| Crystal | Symmetry | Theory | Result |
|---|---|---|---|
| ordered Hf0.5Ti0.5N | P4/mmm | DFT (PBEsol) | a-axis lattice constant 3.096 Å; c lattice constant 4.361 Å; density 10.11 g/cm^3; average nearest-neighbor distance 2.181 Å; shortest Hf–neighbor distance in the first coordination shell 2.181 Å; d_max from Hf to its first coordination shell 2.189 Å |
| cubic perovskite AlBiO3 | Pm-3m | r2SCAN meta-GGA | V/N 10.6 Å³/atom |